Calculated properties

r2SCAN+rVV10 gives Rb2O2 [Immm] (gap: G0W0, wavelength: 589, thickness: 500) a theoretical Kane energy parameter of the lowest vertical band-to-band transition of 0.07 eV.

r2SCAN+rVV10 predicts that monoclinic IrOF4 [C2/c, #15] has a density of 6.28 g/cm³, an energy relative to the most stable decomposition products of 34 meV per atom and an energy of cohesion of 3.75 eV/atom.

r2SCAN predicts that tetragonal HgCuCaBaO4 [P4mm, #99] has a highest magnetic moment on any atom of 0.48 μ_B, a magnetization of 0.00 T and an energy by which FM order is favored over the best competing order of -57 meV per magnetic atom.

PBE predicts that cubic Rh2Sm [Fd-3m, #227] has a B_0 of 148 GPa.

PBE predicts that monoclinic MoP6 [P2/m, #10] has a total magnetic moment per atom of 0.00 μB/atom.

r2SCAN gives tetragonal BiHgBaK [P4/nmm, #129] a theoretical band gap of 0.89 eV.

PBEsol gives Zr5CuSn3 [P63/mcm] a total magnetic moment per atom of 0.00 μB/atom.

PBE predicts that rhombohedral VN [R-3m, #166] has a G of 225 GPa and a Young's modulus (Y) of 550 GPa. In experiments on VN (Fm-3m), the shear modulus is 159 GPa (isotropic average). In experiments on VN (NaCl type, Fm-3m), the Young's modulus is 357 GPa.